First-principles data

Ti2V3P5 (P-6m2)
functional: r²SCAN+rVV10
magnetization M: 0.00 Bohr magnetons per atom

SrCuO2 (Cmcm)
functional: r²SCAN
magnetization M: 0.00 Bohr magnetons per atom

FrK2As (Fm-3m)
functional: PBEsol
magnetization M: 0.00 Bohr magnetons per atom

TiNi6Si (P4/mmm)
functional: OFR2
magnetization M: 0.00 Bohr magnetons per atom

magnesium cobalt germanide Mg$_3$Co$_4$Ge$_3$ (P4/nmm)
functional: r²SCAN
remark: the magnetic order is undecided
magnetization M: 0.25 Bohr magnetons per atom

AlGeSe (P6$_3$mc)
functional: r²SCAN+rVV10
magnetization M: 0.00 Bohr magnetons per atom

Ir$_2$TaGa intermetallic (I4/mmm)
functional: PBEsol
magnetization M: 0.00 Bohr magnetons per atom

TiMo$_6$Se$_2$S$_6$ (R-3)
functional: r²SCAN
magnetization M: 0.00 Bohr magnetons per atom

Fe6Pd (C2/m)
functional: r²SCAN
magnetization M: 2.45 Bohr magnetons per atom

Ta$_6$Re$_4$Au intermetallic (I4/mmm)
functional: r²SCAN
magnetization M: 0.00 Bohr magnetons per atom

V$_3$(PO$_4$)$_2$ (Cmce)
functional: r²SCAN+U
magnetization M: 0.00 Bohr magnetons per atom

HfAsSe (Immm)
functional: r²SCAN+D4
magnetization M: 0.00 Bohr magnetons per atom